Calculations on Cs2InBiI6 (R3) with DFT (LDA) (remark: doubtful) yield an electron effective mass m* of 0.09 m_0. Calculations on C$_{4}$Te$_{6}$ (P2$_{1}$/c) with r²SCAN0 yield a computed band gap E$_{g}$ of 1.6 eV. With revTPSS, we obtain for LaPbO$_{2}$Br (I4mm) a direction-averaged hole mass m$_{h}$ (harmonic mean) of 2.349 m_0. Calculations on Ag$_{5}$Cu$_{3}$ (P2/m) with r²SCAN+rVV10 yield a formation energy of 0.1 eV per atom. Calculations on Pd$_{2}$CuSn (P4/mmm) with DFT-PBEsol (remark: without LO-TO splitting) yield a top zone-centre optical mode of 209 cm-1. With DFT-PBEsol, we obtain for Ge$_{2}$Te (C2/m) a mean distance between the Ge site and its first-shell neighbors of 3.325 Å. With DFT-PBEsol, we obtain for FeRh (Pmma) (remark: not the ground state) a mean nearest-neighbor separation of 2.541 Å, a lattice constant a of 4.164 Å, a b-axis length of 2.633 Å, a c of 4.453 Å and an average of the 12 shortest interatomic distances from the Fe site of 2.580 Å. Calculations on Ti$_{6}$Fe$_{5}$Al (Immm) (at 4 GPa) with DFT-r2SCAN yield a lattice constant a of 4.174 Å, a b-axis length of 5.942 Å, a c of 12.51 Å, a crystallographic density D$_{x}$ of 6.350 g/cm3, a mean nearest-neighbor separation of 2.529 Å and a shortest Fe–X distance (X in the first shell) of 2.519 Å. With DD-RSH-CAM, we obtain for Ga$_{4}$AlAsN$_{6}$ (R3) a computed band gap E$_{g}$ of 1.8 eV. With DFT-r2SCAN, we obtain for PtNi$_{3}$O$_{6}$ (R3) (remark: not the ground state) a lattice constant a of 4.990 Å, a c of 13.50 Å, a crystallographic density D$_{x}$ of 7.995 g/cm3 and a mean nearest-neighbor separation of 1.929 Å. With DFT-r2SCAN, we obtain for Sc$_{2}$Hf$_{2}$Pd$_{9}$Pt$_{3}$ (C2/m) a crystallographic density D$_{x}$ of 13.07 g/cm3, a mean nearest-neighbor separation of 2.801 Å, a lattice constant a of 7.969 Å, a b-axis length of 7.956 Å, a c of 8.911 Å and a cell angle beta (conventional cell) of 116.5 °. Calculations on BaCaBiBr (R-3m) with DFT-HSE06 yield a computed lowest direct band-gap energy E$_{dir}$ of 2.464 eV and a direction-averaged hole mass m$_{h}$ (harmonic mean) of 1.912 m_0. With LAK, we obtain for Sr2TeSe2 (I4/mmm) (at 4 GPa) a direction-averaged hole mass m$_{h}$ (harmonic mean) of 0.540 m_0. Calculations on MgMnCu$_{4}$Al$_{2}$ (P4/mmm) with DFT-PBEsol (remark: not the ground state) yield a magnetic moment per atom of 0.0 Bohr magnetons per atom. With PET-OMat-S (machine-learned potential), we obtain for Nb$_{2}$Ru (P-3m1) (remark: without LO-TO splitting) a top zone-centre optical mode of 234 cm-1. Calculations on Au$_{4}$Bi$_{3}$Sb (I4/mmm) with SCAN yield a density of states N(E) averaged over approximately E$_{F}$ ± 0.2 eV of 0.485 states/eV per atom.